DFT results

H interstitial in amorphous In-Ga-O (In:Ga = 3:1), -1 charge, hydroxyl H on an O linked to In at 2.15, 2.19 Å, next O at 2.53 Å from H; r2SCAN meta-GGA (remark: a learned potential made the glass; this method's wavenumbers just missed their lab check); O-H stretching mode frequency (harmonic): 3642 cm^-1; O–H bond distance: 0.972 Å; Bader charge on H: 0.58 e
aluminum (Al) [Fm-3m, cubic], interstitial O at the 1/2⟨110⟩ edge dislocation, dislocation with b = 1/2⟨110⟩ lying along ⟨112⟩ in the (111) slip plane, defect–image distance 9.8 Å along the line; RPBE on PBEsol geometries (remark: the same calculation in r2SCAN missed its lab check); defect–dislocation interaction energy, with attraction counted as positive: 0.18 eV